Formula & Space group & Case & Functional & Remark & Result \\
\hline
Mo2Si4O7(PO4)4 & P-1 & at 300 K & r²SCAN+U & - & median phonon mean free path for heat conduction 3.4 nm; median lifetime of heat-carrying phonons 1.1 ps \\
Sc2CoAuC & P4/mmm & - & r2SCAN & - & electric field gradient V_zz at Au -1.69 ×10²¹ V/m²; η of the EFG at Au 0.00; Au quadrupolar coupling constant C_Q (absolute value) 22.4 MHz; position of the highest-frequency peak in the gold NQR spectrum 11.2 MHz \\
InAlN (31.25% In)/GaN heterojunction, pseudomorphic on ZnO(0001) & - & - & HSE06 + SOC & the electron barrier from the first layer into the second missed its lab check & computed E_g(first layer) 3.193 eV \\
MnCo4Ga3 & R-3m & - & r²SCAN + SOC & - & magnetic anisotropy energy density 0.14 MJ/m³; magnetocrystalline anisotropy energy 0.016 meV per magnetic atom \\
zinc silicate & I-42d & - & r2SCAN & - & per-axis rms displacement of Zn atoms from equilibrium at 0 K 0.042 Å; per-axis rms displacement of Si atoms from equilibrium at 0 K 0.041 Å; per-axis rms displacement of O atoms from equilibrium at 0 K 0.055 Å \\
Nb2O5 & P1 & Cl on O's site, site 1a at 0.62 0.4 0.85 & r²SCAN with HSE06 band edges & further charges may be stable & ΔE_b (classical, nonradiative hole capture, q = 0) 2.14 eV \\
Fe3IrPt6 & P21/m & - & r2SCAN & - & electric field gradient V_zz at Ir 2.59 ×10²¹ V/m²; η of the EFG at Ir 0.73; Ir quadrupolar coupling constant C_Q (absolute value) 51.1 MHz; position of the highest-frequency peak in the iridium NQR spectrum 27.8 MHz \\
MnAuTe2 & R-3m & - & r²SCAN+rVV10 & - & electric field gradient V_zz at Au -41.0 ×10²¹ V/m²; η of the EFG at Au 0.00; Au quadrupolar coupling constant C_Q (absolute value) 543 MHz; position of the highest-frequency peak in the gold NQR spectrum 271 MHz \\